Q: What does r2SCAN+rVV10 give for sphalerite-type AlN with Sb occupying 4.17% of the cation sublattice (σ = 0, single SQS configuration, Al46Sb2N48)?
A: The effective CN of Al is 4.0, the mean Al bond length is 1.896 Å, the effective CN of Sb is 4.0, the mean Sb bond length is 2.130 Å, the effective CN of N is 3.9 and the mean N bond length is 1.901 Å.

Q: What does transition-state theory on ωB97M-V//r2SCAN+rVV10 with a CCSD(T) cluster correction give for the etch step (*GeH)(*Si)2Si(OH) + H2O(g) → (*GeH)(*Si)Si(OH)2 + *SiH (H2O breaking the Si-Si back bond) on Si0.5Ge0.5(100), with OH on each dimer's Si and H on its Ge, on alternate sides of the row (at a site where one Si atom starts bonded to O at 1.66, Si at 2.35, Si at 2.37, Ge at 2.47 Å, 1.22 nm² cell) (remark: r2SCAN+rVV10 missed its lab check on barriers; one random arrangement of the alloy)?
A: The log10 of the reaction rate per free site (s⁻¹) from the gas at 1 Torr and 25 °C is -18.9, the log10 of the reaction rate per free site (s⁻¹) from the gas at 1 Torr and 250 °C is -10.1, the log10 of the reaction rate per free site (s⁻¹) from the gas at 1 Torr and 600 °C is -5.3, the log10 of the rate constant (s⁻¹) from the adsorbed state at 25 °C is -17.8, the log10 of the rate constant (s⁻¹) from the adsorbed state at 250 °C is -5.1 and the log10 of the rate constant (s⁻¹) from the adsorbed state at 600 °C is 1.6.

Q: What does r2SCAN+rVV10//rev-vdW-DF2 give for the reaction Cu(Me-amd)* → Cu* + Me-amd* on Al-terminated θ-CuAl2(001) precovered with 2.7 CH3CH(CH2)CH3 per nm² (1.46 nm² cell, Me-amd: N,N'-dimethylacetamidinate) (remark: the same calculation in rev-vdW-DF2 missed its lab check on clean surfaces' barriers; the surface itself rearranges; the saddle has no imaginary mode on a rigid slab; the search may have missed a lower arrangement of the layer)?
A: The reaction barrier measured from the adsorbed reactant is 0.13 eV.

Task: estimate the r²SCAN result for a pair of substitutional aluminum (replacing rhodium) and interstitial nitrogen atoms in Rh (Fm-3m) (108-atom host supercell) (remark: not checked against measurements; only an order of magnitude, with no vibrational entropy).
Answer: log₁₀ K_pair at 100 °C (dilute-limit equilibrium ratio of pair concentration to the product of isolated-solute concentrations, all per host atom) 2.7 and log₁₀ K_pair at 400 °C (dilute-limit equilibrium ratio of pair concentration to the product of isolated-solute concentrations, all per host atom) 2.1

Q: What does PBEsol at r2SCAN's lattice give for the N_O-Na_Mg associate in MgO (charge +4, Cs symmetry, local vibrational mode: the 2nd highest of 3) (remark: its lab check passed, but had no case like this)?
A: The mode frequency (harmonic) is 790 1/cm.

Task: estimate the rev-vdW-DF2 result for Cl substituting for Mo at the coincidence interface of tetragonal MoSi2(110) with bilayer graphene (one solute atom per 0.71 nm², matched at 4:13 surface cells, rotated by 13.9°, graphene strained by 2.1% and 1.8%) (remark: the same calculation in r2SCAN missed its lab check; an idealized interface, with no sites tried inside the graphene).
Answer: Δ(2γ_int) per solute atom in the Rice-Wang model, solute on the MoSi2 fracture surface (negative = embrittling) -1.20 eV

Q: What does HSE06 on r2SCAN geometries give for an O atom (bonded to 2 Ga and 1 Zn; 3.07 Å from the defect) (the higher in coupling of 2 such) at an O vacancy (charge +2; the missing O was bonded to 2 Ga and 1 Zn; nearest metals Ga at 2.3 Å, Zn at 2.3 Å, Ga at 2.4 Å, Ga at 3.1 Å and Ga at 3.4 Å) in amorphous Ga-Zn-O with Ga:Zn = 2:1 (remark: such values missed their lab check; a learned potential made the glass)?
A: The electric quadrupole coupling constant C_Q of the O-17 nucleus is 5.63 MHz.

Task: estimate the r2SCAN+rVV10 result for a wurtzite AlN(0001) capacitor with short-circuited Pt(111) electrodes (8 cation planes thick, fcc Pt strained to fit the film, abrupt single-domain model, with 1/3 N removed for each outermost cation at its top interface, polarized away from the top interface, at the interface that the polarization points toward) (remark: not checked against measurements; an electrode reconstructed).
Answer: number of contacts from film Al to electrode Pt, normalized by interface area 20.0 per nm², shortest distance from a film aluminum atom to an electrode platinum atom 2.50 Å and mean interfacial bond length between film Al and electrode Pt 2.69 Å

Q: What does RPBE//r2SCAN+rVV10 give for the reaction N2H4 → NHNH2* + H* (dissociative adsorption) on adsorbate-free Ti(0001) (surface cell area 1.19 nm²) (remark: r2SCAN+rVV10 missed its lab check on barriers; its electronic state is in doubt; r2SCAN+rVV10's magnetism here may be an artefact)?
A: The transition state energy with respect to the isolated reactants is -0.48 eV and the reverse reaction barrier is 2.31 eV.

Task: estimate the ωB97X-D3(BJ) result for gaseous NiH(iPr-amd) (name: (N,N'-diisopropylacetamidinato)hydridonickel).
Answer: central atom–ligand distance d(Ni–H) 1.547 Å, min. Ni-N distance (centre to ligand) 1.957 Å, longest center-to-ligand Ni–N distance 2.022 Å, smallest ∠(H–Ni–N) 120 degrees, maximum H–Ni–N valence angle 151 degrees and N–Ni–N angle 67 degrees

Task: estimate the RPBE ΔSCF on r2SCAN+rVV10 geometries result for a C atom (in C2H5Al; bonded to 3 H and C) of reacted AlEt3 (split into C2H5Al (on Pd) and 2 × C2H5 (on Pd)) on bare Pd(111) (coverage 0.95 per nm²) (remark: its lab check passed, but had no case like this; other products may be lower; a charge-transfer final state, so the main line may lie higher).
Answer: C 1s BE (vs. E_F, one-point calibration to experiment) 284.59 eV

Q: What does HSE06 on r2SCAN geometries give for an In atom (bonded to 5 O; to 6 O without the defect; 2.49 Å from the defect) at an O vacancy holding one H (charge -1; as H on metal; the missing O was bonded to 4 In; nearest metals In at 1.7 Å, In at 2.4 Å, In at 2.5 Å, In at 2.5 Å and Zn at 2.8 Å) in amorphous In-Zn-O with In:Zn = 2:1 (remark: such values missed their lab check, which had only other elements; a learned potential made the glass; it may ionize in a larger cell; metals trap two of the electrons, and in HSE06 such forms are almost never as stable as charge +1; includes a lasting rearrangement of the glass)?
A: The ¹¹⁵In NMR quadrupolar coupling parameter C_Q is 303 MHz.